According to DFT (PBEsol), SrN<sub>2</sub> (space group I4/mmm) has a temperature coefficient of the phonon-limited resistivity at room temperature of 0.40 % per K and a phonon-limited mass resistivity at room temperature of 54.8 μΩ cm g/cm³.